Calculated properties

Q: What does rev-vdW-DF2//r²SCAN+rVV10 give for H2 adsorbed on amorphous Si3N4 with 4.3 NH2 and 4.3 NH per nm², carrying the product of Mo(C6H6)2 → Mo(C6H6)* + C6H6 (surface cell area 1.16 nm²) (remark: not checked against measurements; includes a rearrangement of the surface; one patch of a glass that a learned potential made; the adsorbed molecule has a nearly broken bond; the precursor's own reaction is doubtful; the slab has a lower form)?
A: The molecular adsorption energy (negative if bound) is -0.08 eV.

Task: estimate the r²SCAN+rVV10 result for RuO4 adsorbed on a full inhibitor layer of butanethiol (bound by BuSH → C4H9S* + ½ H2; 6.1 per nm²), less one molecule per cell, on bare Cu(111) (1.48 nm² cell) (remark: not checked against measurements).
Answer: molecular adsorption energy (negative if bound) -3.24 eV

Task: estimate the HSE06-D3(BJ)//r²SCAN+rVV10 result for HfCl4 adsorbed on a full inhibitor layer of acetic acid (bound by AcOH + OH* → C2H3O2* + H2O; 4.1 per nm²), less one molecule per cell, on amorphous TiO₂ surface with an OH density of 4.1 nm⁻² (surface cell area 1.46 nm²) (remark: not checked against measurements; one patch of a glass that a learned potential made).
Answer: molecular adsorption energy (negative if bound) -1.35 eV

Task: estimate the ωB97M-V//r²SCAN+rVV10 result for H2O adsorbed on a full inhibitor layer of 1,2,4-triazole (bound by triazole + OH* → C2H2N3* + H2O; 3.4 per nm²) on amorphous SiO₂ surface with an OH density of 4.1 nm⁻² (surface cell area 1.45 nm²) (remark: r2SCAN+rVV10 missed its lab check on layers' densities and losses; one patch of a glass that a learned potential made; the slab has a lower form).
Answer: molecular adsorption energy (negative if bound) -0.58 eV

Q: What does r²SCAN+rVV10 give for isopropoxodimethylaluminium adsorbed on a full inhibitor layer of bis(dimethylamino)dimethylsilane (bound by SiMe2(NMe2)2 → SiC6H17N2* + ½ H2; 1.9 per nm²) on Ru(0001) (clean surface) (surface cell area 1.57 nm²) (remark: not checked against measurements)?
A: The molecular adsorption energy (negative if bound) is -1.27 eV.

Task: estimate the rev-vdW-DF2//r²SCAN+rVV10 result for pentakis(dimethylamido)tantalum adsorbed on a full inhibitor layer of (dimethylamino)trimethylsilane (bound by SiMe3(NMe2) → SiC5H14N* + ½ H2; 2.0 per nm²), less one molecule per cell, on W(110) (clean surface) (surface cell area 1.48 nm²) (remark: not checked against measurements; its electronic state is in doubt).
Answer: molecular adsorption energy (negative if bound) -1.14 eV

Q: What does HSE06-D3(BJ)//r²SCAN+rVV10 give for (3-aminopropyl)triethoxysilane adsorbed on amorphous Al₂O₃ surface with an OH density of 7.2 nm⁻² (surface cell area 1.11 nm²) (remark: not checked against measurements; crowded by its periodic images; one patch of a glass that a learned potential made; the slab has a lower form)?
A: The molecular adsorption energy (negative if bound) is -2.34 eV.

Task: estimate the rev-vdW-DF2//r²SCAN+rVV10 result for MoO2Cl2 adsorbed on a full inhibitor layer of C6H6 (bound by C6H6 → C6H5* + ½ H2; 2.6 per nm²) on bare Mo(110) (1.54 nm² cell) (remark: not checked against measurements; it binds more strongly between the inhibitors).
Answer: molecular adsorption energy (negative if bound) -1.34 eV

Q: What does optB88-vdW//r²SCAN+rVV10 give for MoOF4 adsorbed on a full inhibitor layer of acetic acid (bound by AcOH → C2H3O2* + ½ H2; 5.6 per nm²), less one molecule per cell, on bare TiN(100) slab (surface cell area 1.78 nm²) (remark: not checked against measurements)?
A: The molecular adsorption energy (negative if bound) is -3.13 eV.

Task: estimate the r²SCAN+rVV10 result for tricarbonyl(1,3-cyclohexadiene)ruthenium adsorbed on Si(100)-(2×1) with two H per dimer, one on each dimer atom (surface cell area 1.18 nm²) (remark: not checked against measurements).
Answer: molecular adsorption energy (negative if bound) -0.48 eV

Task: estimate the r²SCAN+rVV10 result for butanoic acid adsorbed on amorphous HfO₂ surface with an OH density of 6.7 nm⁻² (surface cell area 1.19 nm²) (remark: not checked against measurements; one patch of a glass that a learned potential made).
Answer: molecular adsorption energy (negative if bound) -1.59 eV

Task: estimate the optB88-vdW//r²SCAN+rVV10 result for acetic acid adsorbed on a-WO₃ with 4.1 OH/nm² (W native oxide model) (surface cell area 1.46 nm²) (remark: not checked against measurements; one patch of a glass that a learned potential made).
Answer: molecular adsorption energy (negative if bound) -1.19 eV